Computed values

hexagonal tantalum indium carbide Ta6In3C4 (space group #187) by PBEsol -> density 12.96 g/cm³, formation energy ΔE_cp relative to the most competing phases 24 meV atom⁻¹, density of states at the Fermi energy 0.36 per eV per atom
tetragonal Ta2InBa4TlO12 (space group #88) by HSE06 -> calculated E_g 4.3 eV